DFT results

## dissociation of adsorbed Si3H8 into SiH3SiHSiH3* and H* on Si-terminated MoSi2(112) (tetragonal phase) bearing 1.8 C6H6 per nm², 1.65 nm² cell
rev-vdW-DF2 results
Si-H distance in the transition state (breaking bond): 1.82 Å
magnitude of the transition state's imaginary frequency (rigid slab): 153 cm-1
net Bader charge on the adsorbate in the transition state: -0.50 e
zero-point correction to the forward barrier: -0.04 eV